Formula & Space group & Theory & Remark & Result & measured \\
\hline
RbLiMnTe2 & I-4m2, #119 & r2SCAN+rVV10 & - & highest magnetic moment on any atom 4.31 μB; net magnetization 0.00 T; energy change from FM to the most stable non-FM ordering -85 meV per magnetic atom & - \\
AlMo(BO3)2 & R-3, #148 & r2SCAN+U & - & highest magnetic moment on any atom 1.86 μB; net magnetization 0.00 T; energy change from FM to the most stable non-FM ordering -7 meV per magnetic atom & - \\
Ba4CoS5 & Pnma, #62 & r²SCAN & - & highest magnetic moment on any atom 2.35 μB; net magnetization 0.00 T; energy change from FM to the most stable non-FM ordering -24 meV per magnetic atom & - \\
CoAg6Sn & P4/nmm, #129 & r²SCAN & - & highest magnetic moment on any atom 2.14 μB; absolute DOS spin polarization at EF 23 % & - \\
FeRu3 & Pm-3m & r²SCAN & - & highest magnetic moment on any atom 2.77 μB; net magnetization 0.00 T; absolute DOS spin polarization at EF 0.00 %; energy change from FM to the most stable non-FM ordering -8 meV per magnetic atom & - \\
MgMo2O4 & Fd-3m & HSE06 & - & highest magnetic moment on any atom 1.58 μB; net magnetization 0.00 T & - \\
Y2ZnRuO6 & Ibca, #73 & r²SCAN & - & highest magnetic moment on any atom 1.17 μB; net magnetization 0.00 T; energy change from FM to the most stable non-FM ordering -4 meV per magnetic atom & - \\
Mn2MoO6 & P312 & r2SCAN+U & - & highest magnetic moment on any atom 4.20 μB; net magnetization 0.24 T; energy change from FM to the most stable non-FM ordering -9 meV per magnetic atom & - \\
CrMnAsF & Pmmn, #59 & r2SCAN+rVV10 & - & highest magnetic moment on any atom 4.14 μB; net magnetization 0.00 T; absolute DOS spin polarization at EF 0.00 %; energy change from FM to the most stable non-FM ordering -105 meV per magnetic atom & - \\
Ho2CrO2S4 & P-3m1, #164 & r2SCAN+rVV10 & 4f moments left out; the magnetic order is undecided & highest magnetic moment on any atom 2.87 μB; net magnetization 0.21 T; energy change from FM to the most stable non-FM ordering 0.0 meV per magnetic atom & - \\
orthorhombic chromium monoboride & - & r²SCAN & - & highest magnetic moment on any atom 0.59 μB; net magnetization 0.00 T; absolute DOS spin polarization at EF 0.00 %; energy change from FM to the most stable non-FM ordering -8 meV per magnetic atom & - \\
Mg2Fe2Se5 & P2/c & r2SCAN+rVV10 & - & highest magnetic moment on any atom 3.24 μB; energy change from FM to the most stable non-FM ordering -369 meV per magnetic atom & - \\
AgCu2PO4 & P1 & r2SCAN+rVV10 & - & highest magnetic moment on any atom 0.71 μB; net magnetization 0.01 T; absolute DOS spin polarization at EF 5 %; energy change from FM to the most stable non-FM ordering -9 meV per magnetic atom & - \\
Zn2MnWS6 & P3 & r2SCAN+rVV10 & - & highest magnetic moment on any atom 2.81 μB; net magnetization 0.00 T; absolute DOS spin polarization at EF 0.00 %; energy change from FM to the most stable non-FM ordering -27 meV per magnetic atom & - \\
FePdSbO5 & P2/m, #10 & r2SCAN+U+rVV10 & - & highest magnetic moment on any atom 3.99 μB; net magnetization 0.00 T; energy change from FM to the most stable non-FM ordering -29 meV per magnetic atom & - \\
vanadium sesquioxide & Pbca, #61 & r2SCAN+U & - & highest magnetic moment on any atom 1.56 μB; net magnetization 0.00 T; energy change from FM to the most stable non-FM ordering -10 meV per magnetic atom & V2O3 (monoclinic): ordered moment 1.2 μB (for V, low-temperature phase) \\
La4AsO2 & P3 & r2SCAN+rVV10 & the magnetic order is undecided & highest magnetic moment on any atom 0.15 μB; net magnetization 0.02 T; absolute DOS spin polarization at EF 4 % & - \\
Ru3Si & P63/mmc & r²SCAN & - & highest magnetic moment on any atom 0.57 μB; net magnetization 0.39 T; absolute DOS spin polarization at EF 11 %; energy change from FM to the most stable non-FM ordering 16 meV per magnetic atom & - \\
Mn2NiCu2 & P42/m & r²SCAN & - & highest magnetic moment on any atom 3.67 μB; net magnetization 0.00 T; absolute DOS spin polarization at EF 0.00 %; energy change from FM to the most stable non-FM ordering -86 meV per magnetic atom & - \\
V2PdAu2 & Immm, #71 & r²SCAN & - & highest magnetic moment on any atom 2.12 μB; net magnetization 0.00 T; absolute DOS spin polarization at EF 0.00 %; energy change from FM to the most stable non-FM ordering -172 meV per magnetic atom & - \\
TaCo4Ge4 & P21 & r²SCAN & - & highest magnetic moment on any atom 1.16 μB; net magnetization 0.01 T; absolute DOS spin polarization at EF 36 % & - \\
Eu3Cu2Se4 & R-3m, #166 & r²SCAN & the magnetic order is undecided & highest magnetic moment on any atom 6.84 μB; net magnetization 1.13 T; absolute DOS spin polarization at EF 100 %; energy change from FM to the most stable non-FM ordering 1 meV per magnetic atom & - \\
WMoO5 & P-1 & r2SCAN+rVV10 & the magnetic order is undecided & highest magnetic moment on any atom 0.13 μB; net magnetization 0.00 T; absolute DOS spin polarization at EF 2 %; energy change from FM to the most stable non-FM ordering 0.0 meV per magnetic atom & - \\
Pt3RhO5 & Pmm2, #25 & r²SCAN & - & highest magnetic moment on any atom 0.64 μB; net magnetization 0.00 T; absolute DOS spin polarization at EF 0.00 %; energy change from FM to the most stable non-FM ordering -12 meV per magnetic atom & - \\